First-principles data

formula & symmetry & case & functional & DOS near EF (about ±0.4 eV) [states/eV per atom] & spin polarisation near the Fermi level [%] & total spin magnetic moment of the cell [μ_B] & max. atomic spin moment ms [μ_B] \\
\hline
RbCoF3 & P4/mmm & Fe substituting for Co, 1 in 6 & PBEsol & 0.691 & 0.16 & 1.385 & 3.712 \\